crystal & symmetry & case & functional & remark & result \\
\hline
amorphous In-Ga oxide (In:Ga = 2:1) & - & O atom (bonded to 4 In; 3.65 Å from the defect) at an O vacancy (charge 0; the missing O was bonded to 2 In and 2 Ga; nearest metals Ga at 1.6 Å, In at 2.1 Å, Ga at 2.2 Å, In at 2.4 Å and Ga at 3.4 Å) & DFT-r2SCAN & not checked against measurements; a learned potential made the glass; the structure isn't a minimum in HSE06; with the core hole its sign may differ & initial-state O 1s binding-energy shift (relative to its element's mean in the defect-free film) 0.26 eV; initial-state O 1s binding-energy shift (relative to the same atom without the defect) -0.10 eV \\
Si–Si bond rupture in aqueous medium with OH⁻ as the etching species (silicon represented by the cluster Si(OH)3–Si(SiH3)3) & - & plus 3 explicit H2O, etchant conc. 1 M, proceeding associatively & r2SCAN-D4/SMD//B3LYP-D4 & this method missed its lab check; in ωB97M-V/SMD it lies below a neighboring minimum, so is no barrier from that side & Gibbs energy of the second transition state relative to the separated reactants (Si-Si breaks, 25 °C) 3.8 kJ/mol \\
HfO2 & Pca21, #29 & substitutional La on the Hf site, charge +2, spin 3/2, about C1 symmetry, nucleus: O with 1 O at 2.08 Å, 2 Hf at 2.09 to 2.11 Å and 1 La at 2.31 Å, 5.19 Å from the atom with the most spin & PBEsol on HSE06 geometries & a lower, rearranged state exists; the ground state is unsure; the defect's images may have set the spin's place; the electron may be partly the host's own & isotropic ¹⁷O hyperfine coupling a -12.3 MHz; axial ¹⁷O hyperfine coupling b (A∥ = a + 2b) -23.1 MHz; quadrupole coupling eQVzz/h of ¹⁷O -6.61 MHz; net spin on the atom (in its Voronoi cell) 0.436 electrons \\
α-cristobalite SiO2(101) with 4.9 single silanols per nm² & - & band of the bend of OH bonded to Si (mixed with the motion of the slab's own bonds; the 3rd highest in wavenumber of 3 such; one mode per cell) at the reacting site after the step Ge-O-H* + HfCl4 → Ge-O-HfCl3* + HCl (earlier: GeCl4 binds at O-H and loses Cl as HCl, then H2O replaces the grafted group's Cl with OH, releasing HCl (three times)), 1.6 nm² cell & rev-vdW-DF2 & not checked against measurements; the product may have lower forms; less sure, as it couples to atoms that were held & infrared intensity (per cell, field normal to the surface) 62 km/mol \\
amorphous Ga-Zn oxide (Ga:Zn = 2:1) & - & Zn atom (neighbours O at 1.89, 1.93 and 1.96 Å; nearest metal Zn at 2.90 Å; 2.07 Å from the defect) at an O vacancy (charge +1; the missing O was bonded to 2 Ga and 1 Zn; nearest metals Ga at 1.7 Å, Ga at 1.7 Å, Zn at 2.1 Å, Zn at 3.6 Å and Zn at 3.8 Å) & LAK on r2SCAN geometries & a learned potential made the glass; this form is never the stable one in HSE06 & net s spin on the atom (in its PAW sphere) -0.002 electrons; net p spin on the atom (in its PAW sphere) 0.007 electrons; net d spin on the atom (in its PAW sphere) 0.014 electrons \\
inward migration of atomic phosphorus at the (111) surface of palladium & - & phosphorus at 1.7 atoms per nm², moving from its lowest energy minimum at depths up to 2.15 Å to its lowest at depths of 2.15 to 4.3 Å & r2SCAN+rVV10 + harmonic transition-state theory on rescaled rev-vdW-DF2 geometries and vibrations & not checked against measurements & log10 of the rate constant in s⁻¹ (200 °C) -23.1; log10 of the rate constant in s⁻¹ (300 °C) -16.8; log10 of the rate constant in s⁻¹ (400 °C) -12.4 \\
pristine tantalum (110) substrate & - & surface Ta atom (bonded to H and 10 Ta, and to Si of the adsorbate; level with the adsorbate-free surface's top heavy atom; one of 3 alike) beside reacted SiH4 (split into SiH (on Ta) and 3 × H (on Ta)), surface coverage 0.81 nm⁻² & r2SCAN ΔSCF on r2SCAN+rVV10 geometries & its lab check passed, but had no case like this; other products may be lower & core-level Ta 4f7/2 binding energy (from the Fermi level, calibrated to one measured line) 21.81 eV; core-level Ta 4f7/2 binding-energy shift (relative to the substrate's own line) 0.24 eV; initial-state part of the Ta 4f7/2 shift (relative to the substrate's own line) 0.23 eV; final-state (screening) part of the Ta 4f7/2 shift (relative to the substrate's own line) 0.01 eV \\
MoBr4 adsorbed on the Mo(110) surface precovered with 14.3 × 10^14 Al atoms/cm² & - & 1.12 nm² surface supercell & rev-vdW-DF2 & it may split as it lands & net Bader charge on the adsorbate -2.89 e; work function change on adsorption 0.13 eV; highest harmonic wavenumber of the adsorbate 221 cm-1 \\
c-Si & - & pair made of Sb on a lattice site and Te on a lattice site, charge 0, spin 1/2, about C3v symmetry, nucleus: Si with 4 Si at 2.36 Å, 4.48 Å from the atom with the most spin, mean of 3 alike & DD-PBE0 on HSE06 geometries & the cell is far too small for this state & net spin on the atom (in its Voronoi cell) 0.002 electrons \\
Ga-Zn-O in the amorphous phase (Ga:Zn at. ratio 1:2) & - & Ga atom (bonded to 4 O; 3.57 Å from the defect) at interstitial H (charge -1; as a hydroxyl; nearest metals Zn at 2.3 Å, Zn at 2.4 Å, Zn at 2.4 Å, Zn at 2.7 Å and Ga at 2.9 Å) & DFT-r2SCAN & not checked against measurements; a learned potential made the glass; it may ionize in a larger cell; metals trap two of the electrons, and in HSE06 such forms are almost never as stable as charge +1; includes a lasting rearrangement of the glass; without the cell's charged background, about 0.2 eV higher per unit of positive charge; with the core hole its sign may differ & initial-state Ga 1s binding-energy shift (relative to its element's mean in the defect-free film) 0.10 eV; initial-state Ga 1s binding-energy shift (relative to the same atom without the defect) 0.09 eV \\
reaction of BBr2NH2 with NH3 to form BBr(NH2)2 and HBr in the gas phase & - & - & ωB97M-V//ωB97X-D3(BJ) & - & Eckart tunneling factor at the highest transition state (100 °C) 1; Eckart tunneling factor at the highest transition state (200 °C) 1; Eckart tunneling factor at the highest transition state (300 °C) 1; Eckart tunneling factor at the highest transition state (400 °C) 1 \\
reaction Zr(CH3O)* → Zr* + CH3O* on Si-terminated ZrSi2(021) (axes c < a < b) & - & - & rev-vdW-DF2 & this method missed its lab check; a much lower path may exist & activation barrier from the adsorbed reactant 1.70 eV \\
WSi2 & I4/mmm, #139 & at stoichiometry & r2SCAN + transition-state theory with r2SCAN vibrations & this method missed its lab check on diffusion in compounds; uses lower magnetic states in which it wasn't relaxed; may not be converged with the cell's size; a lower path may exist & Arrhenius activation energy at 300 °C of the net-transport (not tracer) diffusivity of W (in the basal plane) 6.65 eV; log10 of the net-transport (not tracer) diffusivity of W in cm²/s at 100 °C (in the basal plane) -88.8; log10 of the net-transport (not tracer) diffusivity of W in cm²/s at 300 °C (in the basal plane) -57.5; log10 of the net-transport (not tracer) diffusivity of W in cm²/s at 400 °C (in the basal plane) -48.8; prefactor of the net-transport (not tracer) diffusivity of W (in the basal plane) 8 cm²/s; activation volume of the net-transport (not tracer) diffusivity of W (in the basal plane) 1.31 atomic volumes \\
wurtzite-type GaN(0001) capacitor with N-terminated VN(111) electrodes at zero bias & - & film: 8 cation layers, single domain, electrodes: cubic (B1) VN strained to film, interfaces: abrupt & PBEsol on r2SCAN+rVV10 geometries & the same calculation in HSE06 missed its lab check; an electrode reconstructed; sensitive to spin; in GaN, electron barriers came out too high and hole barriers too low & electron barrier (interface that the polarization points away from) 0.64 eV; electron barrier (interface that the polarization points toward) 0.88 eV; hole barrier (interface that the polarization points away from) 1.28 eV; hole barrier (interface that the polarization points toward) 1.04 eV \\
Ga-Zn-O in the amorphous phase (Ga:Zn at. ratio 1:1) & - & H atom (neighbours Zn at 1.67 Å (which has 3 O), Zn at 1.68 Å (3 O); nearest O at 2.52 and 2.65 Å) at an O vacancy holding one H (charge 0; as H on metal; the missing O was bonded to 1 Ga and 3 Zn; nearest metals Zn at 1.7 Å, Zn at 2.0 Å, Ga at 2.2 Å, Zn at 2.7 Å and Zn at 3.0 Å) & LAK on r2SCAN geometries & a learned potential made the glass; it may ionize in a larger cell; this form is never the stable one in HSE06 & net s spin on the atom (in its PAW sphere) 0.006 electrons \\
Hf(CH3NCH2)(N(CH3)2)2Cp adsorbed on Si-terminated HfSi(210) (axes b < c < a) & - & - & rev-vdW-DF2 & - & net Bader charge on the adsorbate -0.60 e; work function change on adsorption (one adsorbate per 2.14 nm²) -0.76 eV; highest harmonic wavenumber of the adsorbate 3185 cm-1 \\
polar Pca2₁ phase of Hf0.5Zr0.5O2 with 3.12 cat.% La and F on 1.56% of anion sites & - & fully relaxed, one Zr16Hf15LaO63F SQS, uniform switching through the tetragonal P4_2/nmc structure & DFT (LDA) & the same calculation in r2SCAN+rVV10 missed its lab check; real films switch at far lower fields & intrinsic coercive field from the path's steepest slope (forward) 12.5 MV/cm; intrinsic coercive field from the path's steepest slope (backward) 13.3 MV/cm \\
In-Zn-O in the amorphous phase (In:Zn at. ratio 1:2) & - & O atom (neighbours Zn at 1.95 Å (which has 4 O), In at 2.09 Å (6 O), Zn at 2.18 Å (5 O), In at 2.19 Å (5 O)), quenched structure 4, no defects, broadening of 1 eV, energy axis shifted so the ZnO peak matches experiment & r2SCAN with a full core hole & such values missed their lab check; a learned potential made the glass & onset of the O K-edge absorption (where the cross-section reaches 0.25 Mb) 531.51 eV; centroid of the O K-edge absorption (over 528 to 548 eV) 538.54 eV; peak energy of the O K-edge absorption (1st of 2 peaks) 533.5 eV; peak energy of the O K-edge absorption (2nd of 2 peaks) 536.2 eV \\
equilibrium [TaO(OH)4(H2O)]⁻ + C6H5NO2 ⇌ [TaO(C6H4NO2)(OH)3]⁻ + 2 H2O in aqueous solution & - & ligand, in any protonation state: picolinate & PBE0-D3(BJ)/SMD//B3LYP-D4 with no outer waters & not checked against measurements, and ωB97M-V/SMD's mean absolute error on binding constants is 9.3 log units & log10 of the equilibrium constant at 25 °C 8.9 \\
Al3Pd2 & P-3m1, #164 & free-standing (0001) slab, 2.06 nm thick,, 20-atomic-layer slab, Al-terminated on both sides, unrelaxed spacing of 1.02 Å to the subsurface Pd layer & DFT-r2SCAN & this method missed its lab check on elements' work functions & work function 4.36 eV \\
monoclinic Ga2O3 & - & pair made of substitutional Mg on the Ga site and substitutional Mg on the Ga site, charge +1, spin 3/2, on the Ga site with 6 O at a mean 2.00 Å and the Ga site with 6 O at a mean 2.00 Å, about C1 symmetry, nucleus: Mg with 6 O at 2.01 to 2.15 Å, part of the defect, 3.58 Å from the atom with the most spin & PBEsol on HSE06 geometries & - & quadrupole coupling eQVzz/h of ²⁵Mg -3.67 MHz; net spin on the atom (in its Voronoi cell) -0.002 electrons \\
anatase TiO2 & I41/amd, #141 & substitutional N on the O site, net magnetization 1 μB (q = 0), 0 μB (q = -1) & DFT-r2SCAN & one charge is never the lowest (negative U); the host also self-traps holes; such barriers missed their lab check, and real ones can be far lower & Marcus capture barrier (hole capture at charge -1) 0.00 eV \\
isolated Re atom on free-standing monolayer h-BN with a four-atom hole (one N and its 3 neighbours) passivated by one H on each of its 6 rim atoms & - & - & RPBE on r2SCAN+rVV10 geometries & not checked against measurements; a trap on the path costs more to leave; assumes that the spin changes freely & barrier to pass through the sheet from where it lands 1.56 eV \\
missing O atom with F added, near the boundary of amorphous HfO2 on amorphous In2O3 & - & a-In2O3 side of interface 1, d = 6.5 Å & DFT-HSE06 & one site in one model; a lower structure may be missing; not checked against measurements & binding energy (positive if bound) relative to interstitial F 5.8 Å into the amorphous In2O3 (Fermi level at the VBM of amorphous In2O3) 1.95 eV; binding energy (positive if bound) relative to interstitial F 5.8 Å into the amorphous In2O3 (Fermi level at mid-gap of amorphous In2O3) 1.95 eV \\